Simulation summary

Formula & Case & Functional & Remark & Net s spin on the atom (in its PAW sphere) [electrons] & Net p spin on the atom (in its PAW sphere) [electrons] & Net d spin on the atom (in its PAW sphere) [electrons] \\
\hline
amorphous InGaZnO4 of low density (4.75 g/cm³) & In atom (neighbours O at 2.11, 2.11 and 2.14 Å; nearest metal Zn at 3.33 Å; 2.36 Å from the defect) with the most spin in its sphere at an O vacancy (charge +1; the missing O was bonded to 1 In, 1 Ga and 2 Zn; nearest metals Zn at 2.1 Å, Ga at 2.2 Å, In at 2.4 Å, Zn at 2.9 Å and Zn at 2.9 Å) & LAK on r2SCAN geometries & a learned potential made the glass; this form is never the stable one in HSE06 & 0.221 & 0.099 & -0.007 \\